Task: estimate the PET-OMat-S (machine-learned potential) result for rhombohedral Cs2KCu3As2 in R-3m, #166 (remark: doubtful: the cell and its end members may not have kept one structure).
Answer: ΔH_mix relative to K3Cu3As2 (R-3m) and Cs3Cu3As2 (R-3m) 42.20 meV atom⁻¹